When the (0001) surface plane of HgPbPd3Se2 (R-3m, No. 166) is calculated with r2SCAN, the WF is 4.7 eV. We ran PBEsol on the (201) surface plane of C5Nb5Zr (C2/m, No. 12) and found that its WF is 3.5 eV. We ran r2SCAN on the (100) surface plane of Fe3NiSi (P213, No. 198) and found that its WF is 4.4 eV. When the (001) surface of Hf3Te2 (I4/mmm) is calculated with r²SCAN+D4, the WF is 4.0 eV. When the (10-10) surface plane of N2NbY (P63/mmc, No. 194) is calculated with r2SCAN, the WF is 2.9 eV. We ran r2SCAN on the (111) surface of GaAl3 (Pm-3m) and found that its WF is 4.1 eV. When the (112) surface plane of Ag2Au4Sr (I4/mmm, No. 139) is calculated with r2SCAN, the WF is 3.9 eV. When the (001) surface plane of Pd5SiZr (P4/mmm, No. 123) is calculated with r2SCAN, the WF is 5.2 eV. We ran PBEsol on the (010) surface plane of NZnZr3 (Cmcm, No. 63) and found that its WF is 3.9 eV. When the (111) surface of Ti2Al (I4/mcm) is calculated with r2SCAN, the WF is 3.6 eV. When the (110) surface plane of BrCu2S (I-42d, No. 122) is calculated with r²SCAN+rVV10, the WF is 5.7 eV. We ran r2SCAN on the (210) surface plane of Co4Fe5 (I4/mmm, No. 139) and found that its WF is 4.3 eV. We ran r2SCAN on the (10-10) surface plane of In3Ir2Sc3 (P-62m, No. 189) and found that its WF is 3.9 eV. When the (012) surface plane of CoGaGe (P21/m, No. 11) (no spin) is calculated with r2SCAN, the WF is 4.6 eV. We ran r2SCAN on the (112) surface plane of AsLaNi2Sb (P4/nmm, No. 129) (no spin) and found that its WF is 4.0 eV. When the (2-1-13) surface plane of Chevrel Mo3Se4 is calculated with r²SCAN+rVV10, the WF is 5.4 eV. When the (105) surface plane of Ag3LiMg (P4/mmm, No. 123) is calculated with r2SCAN, the WF is 3.9 eV. When the (0001) surface plane of N2ScTa (P63/mmc, No. 194) is calculated with r2SCAN, the WF is 3.5 eV. When the (001) surface plane of Cu4KSe3 (P4/mmm, No. 123) is calculated with r2SCAN, the WF is 1.9 eV. When the (11-2) surface plane of AsGe2Pd8 (C2/m, No. 12) is calculated with r2SCAN, the WF is 4.8 eV. When the (001) surface plane of C54 titanium digermanide (Fddd, No. 70) is calculated with r2SCAN, the WF is 4.2 eV. We ran r2SCAN on the (010) surface plane of MoTaTi4 (C2/m, No. 12) and found that its WF is 4.4 eV. We ran r2SCAN on the (20-21) surface of HfZr3 (P6/mmm) and found that its WF is 3.8 eV. We ran r²SCAN+rVV10 on the (321) surface plane of Ge3V5 (I4/mcm, No. 140) and found that its WF is 4.3 eV.